Computed values

| Formula | Space group | Method | Result |
|---|---|---|---|
| Mg₂ZrRh | I4/mmm | r²SCAN | Bader volume averaged over Mg sites 12.6 Å3; Bader volume averaged over Zr sites 23.9 Å3; Bader volume averaged over Rh sites 28.9 Å3 |
| K₂GaI₅ | I4mm | r2SCAN+rVV10 | Bader volume averaged over K sites 25.4 Å3; Bader volume averaged over Ga sites 14.8 Å3; Bader volume averaged over I sites 51.7 Å3 |
| Zr₃C₂ | Fddd | r²SCAN | Bader volume averaged over Zr sites 16.1 Å3; Bader volume averaged over C sites 15.3 Å3 |
| Rh₅Zn₂GaB₂ | P4/mbm | r²SCAN | Bader volume averaged over Rh sites 15.4 Å3; Bader volume averaged over Zn sites 11.1 Å3; Bader volume averaged over Ga sites 11.0 Å3; Bader volume averaged over B sites 6.5 Å3 |
| K2TeI4Cl2 | C2/m | r2SCAN+rVV10 | Bader volume averaged over K sites 24.2 Å3; Bader volume averaged over Te sites 20.7 Å3; Bader volume averaged over I sites 49.0 Å3; Bader volume averaged over Cl sites 33.4 Å3 |
| Er₂Cu(SO₄)₂(TeO₃)₂ | P1̄ | r2SCAN+U | Bader volume averaged over Er sites 12.5 Å3; Bader volume averaged over Cu sites 8.8 Å3; Bader volume averaged over Te sites 17.8 Å3; Bader volume averaged over S sites 3.5 Å3; Bader volume averaged over O sites 14.2 Å3 |
| CoNiPt₂ | P4/mmm | r²SCAN | Bader volume averaged over Co sites 9.8 Å3; Bader volume averaged over Ni sites 10.1 Å3; Bader volume averaged over Pt sites 16.7 Å3 |
| C₇H₄Ag₃O₅P | P2₁/c | r2SCAN+rVV10 | Bader volume averaged over Ag sites 17.9 Å3; Bader volume averaged over H sites 5.5 Å3; Bader volume averaged over C sites 9.9 Å3; Bader volume averaged over P sites 3.4 Å3; Bader volume averaged over O sites 13.9 Å3 |
| Mn₄Ga₂CN | P3̄m1 | r²SCAN | Bader volume averaged over Mn sites 10.1 Å3; Bader volume averaged over Ga sites 17.0 Å3; Bader volume averaged over C sites 9.8 Å3; Bader volume averaged over N sites 10.1 Å3 |
| Cs2AcPu3O12 | C2/m | r2SCAN+U | Bader volume averaged over Cs sites 35.9 Å3; Bader volume averaged over Ac sites 21.4 Å3; Bader volume averaged over Pu sites 13.9 Å3; Bader volume averaged over O sites 15.4 Å3 |
| CoPt3 | Pmmm | r²SCAN | Bader volume averaged over Co sites 10.1 Å3; Bader volume averaged over Pt sites 15.9 Å3 |
| CaCuSbTe₃ | P2₁/m | r2SCAN+rVV10 | Bader volume averaged over Ca sites 15.2 Å3; Bader volume averaged over Cu sites 15.2 Å3; Bader volume averaged over Sb sites 24.0 Å3; Bader volume averaged over Te sites 39.8 Å3 |